Calculated properties

## Ba₂ScTaO₆ in Pmm2, orthorhombic, Cl-for-O substitution (Cl_O) (site 1 of 5), 1 of 24 replaced
DFT-PBEsol results
remark: doubtful
net spin magnetic moment per cell: 0.334 μB
maximum atom-resolved spin moment: 0.069 μB

## rutile SnO2 in P42/mnm, neutral Sn vacancy, 24-atom cell
DFT (LDA) results
net spin magnetic moment per cell: 3.969 μB
maximum atom-resolved spin moment: 0.639 μB

## Na₄FeO₄ in P-1, triclinic, Mg-for-Na substitution (Mg_Na) (site 3 of 4), Mg doping level: 6.25%
DFT-PBEsol results
net spin magnetic moment per cell: 17 μB
maximum atom-resolved spin moment: 3.755 μB

## Na3Sc3Ag6As4P2 in P321, neutral As vacancy (next to 6 Ag and 3 Na), 36-atom cell
DFT (LDA) results
remark: doubtful
net spin magnetic moment per cell: 0.972 μB
maximum atom-resolved spin moment: 0.082 μB

## AlGaAs₂ in Cm, monoclinic, neutral missing As atom (v_As) (site 4 of 4), supercell of 36 atoms
DFT-r2SCAN results
remark: doubtful
net spin magnetic moment per cell: 0.988 μB

## ScAlN₂ in Cmmm, orthorhombic, neutral missing Al atom (v_Al), biaxially strained by +1.6% in the (110) plane ({100} in cubic notation), cell of 32 atoms
r²SCAN+rVV10 results
remark: doubtful
net spin magnetic moment per cell: 0.992 μB

## SnSi₂C₃ in Imm2, orthorhombic, B-for-C substitution (B_C) (4-fold site), 1 of 15 replaced
DFT-PBE results
remark: doubtful: the moment doesn't fit the electron count, so bands are partly filled on this k-mesh
net spin magnetic moment per cell: 0.776 μB
maximum atom-resolved spin moment: 0.131 μB

## ScInN2 in R-3m, neutral In vacancy, 28-atom cell
DFT-PBE results
remark: doubtful
net spin magnetic moment per cell: 0.304 μB
maximum atom-resolved spin moment: 0.042 μB

## Ge3N4 in P31c, neutral Ge vacancy (site 2 of 2), 28-atom cell
DFT-PBEsol results
net spin magnetic moment per cell: 4 μB
maximum atom-resolved spin moment: 0.609 μB

## Ta2O5 in Pbam, W substituting for Ta, 1 in 8
DFT (LDA) results
remark: doubtful
net spin magnetic moment per cell: 0.105 μB
maximum atom-resolved spin moment: 0.016 μB

## Ge3Si3N8 in Pm, Sb substituting for Ge (site 2 of 3), 1 in 6
PW91 results
remark: doubtful: the moment doesn't fit the electron count, so bands are partly filled on this k-mesh
net spin magnetic moment per cell: 0.870 μB
maximum atom-resolved spin moment: 0.160 μB

## Al₂PAs in R3m, rhombohedral, neutral missing Al atom (v_Al) (next to 1 As and 3 P), supercell of 28 atoms
DFT (LDA) results
remark: doubtful: the moment doesn't fit the electron count, so bands are partly filled on this k-mesh
net spin magnetic moment per cell: 1.71 μB
maximum atom-resolved spin moment: 0.120 μB

## KHgAs in P6₃/mmc, hexagonal, neutral missing As atom (v_As), supercell of 24 atoms
DFT-PBEsol results
remark: doubtful
net spin magnetic moment per cell: 0.336 μB
maximum atom-resolved spin moment: 0.019 μB

## MoTe₂, As-for-Te substitution (As_Te) in a sheet, As doping level: 7.14%
DFT-r2SCAN results
remark: doubtful: the moment doesn't fit the electron count, so bands are partly filled on this k-mesh
net spin magnetic moment per cell: 0.556 μB
maximum atom-resolved spin moment: 0.073 μB

## zinc-blende GaP in F-43m, cubic, neutral missing Ga atom (v_Ga), supercell of 32 atoms
DFT-PBEsol results
remark: doubtful: the moment doesn't fit the electron count, so bands are partly filled on this k-mesh
net spin magnetic moment per cell: 1.889 μB
maximum atom-resolved spin moment: 0.150 μB

## CsK₂RbI₂Br₂ in I-4m2, tetragonal, neutral missing K atom (v_K) (next to 4 Br and 2 I), supercell of 32 atoms
DFT-PBE results
net spin magnetic moment per cell: 0.982 μB
maximum atom-resolved spin moment: 0.090 μB

## LaCeBr6 in P-6, S substituting for Br (next to 8 Br, 1 Ce and 2 La), 16.7% S
DFT-PBEsol results
net spin magnetic moment per cell: 0.000 μB
maximum atom-resolved spin moment: 0.000 μB

## SnGeO4 in Cmmm, neutral Sn vacancy, 24-atom cell
AM05 results
net spin magnetic moment per cell: 3.944 μB
maximum atom-resolved spin moment: 0.770 μB

## Mo2S2SeTe, Fe substituting for Mo (next to 3 S, 2 Se and 1 Te) in a sheet, 12.5% Fe
DFT-PBE results
net spin magnetic moment per cell: 2 μB
maximum atom-resolved spin moment: 1.292 μB

## TiPBr in P3m1, trigonal, Si-for-P substitution (Si_P), 1 of 9 replaced
r²SCAN+D3(BJ) results
net spin magnetic moment per cell: 1 μB
maximum atom-resolved spin moment: 0.169 μB

## CdMn₃Se₄ in P3m1, trigonal, Bi-for-Se substitution (Bi_Se) (site 4 of 4), biaxial ε∥ = +2.4% on (0001), 6.25% Bi
PW91 results
net spin magnetic moment per cell: 59 μB
maximum atom-resolved spin moment: 4.653 μB

## wurtzite BAs in P63mc, neutral H interstitial, 36-atom cell
DFT-PBE results
remark: doubtful: the moment doesn't fit the electron count, so bands are partly filled on this k-mesh
net spin magnetic moment per cell: 0.555 μB
maximum atom-resolved spin moment: 0.108 μB

## HfTi2Si3C6 in P31m, B substituting for C (next to 3 Si and 1 Ti), 16.7% B
RPBE results
remark: doubtful: the moment doesn't fit the electron count, so bands are partly filled on this k-mesh
net spin magnetic moment per cell: 0.570 μB
maximum atom-resolved spin moment: 0.123 μB

## In₂GaN₃ in P3m1, trigonal, Mg-for-In substitution (Mg_In) (site 2 of 2), Mg doping level: 25%
DFT-r2SCAN results
remark: doubtful: the moment doesn't fit the electron count, so bands are partly filled on this k-mesh
net spin magnetic moment per cell: 0.809 μB
maximum atom-resolved spin moment: 0.598 μB

## InAlP₂ in P-4m2, tetragonal, Pb-for-In substitution (Pb_In), 1 of 8 replaced
DFT-HSE06 results
remark: doubtful
net spin magnetic moment per cell: 0.500 μB
maximum atom-resolved spin moment: 0.053 μB

## In5P2As3 in Cm, neutral In vacancy (site 5 of 5), 30-atom cell
DFT (LDA) results
remark: doubtful
net spin magnetic moment per cell: 1 μB

## AgGaTe₂ in I-42d, tetragonal, Ti-for-Ga substitution (Ti_Ga), 1 of 8 replaced
DFT (LDA) results
net spin magnetic moment per cell: 0.926 μB
maximum atom-resolved spin moment: 0.981 μB

## InGaAl₂O₆ in R3, rhombohedral, neutral missing Ga atom (v_Ga), supercell of 40 atoms
SCAN results
net spin magnetic moment per cell: 3 μB
maximum atom-resolved spin moment: 0.484 μB

## HfGe₂SiO₈ in Cmmm, orthorhombic, N-for-O substitution (N_O) (next to 2 Ge and 1 Hf), N doping level: 6.25%
DFT-PBEsol results
net spin magnetic moment per cell: 1 μB

## Cs₂HfCl₆ in Fm-3m, cubic, Se-for-Cl substitution (Se_Cl), 1 of 24 replaced
vdW-DF-cx results
net spin magnetic moment per cell: 1 μB
maximum atom-resolved spin moment: 0.836 μB

## BaTiO₃ in Amm2, orthorhombic, K-for-Ba substitution (K_Ba), 1 of 6 replaced
DFT-PBEsol results
remark: doubtful
net spin magnetic moment per cell: 0.322 μB
maximum atom-resolved spin moment: 0.027 μB

## TiSi₃C₄ in P-4m2, tetragonal, Sc-for-Ti substitution (Sc_Ti), 1 of 4 replaced
DFT-PBE results
remark: doubtful
net spin magnetic moment per cell: 0.111 μB
maximum atom-resolved spin moment: 0.018 μB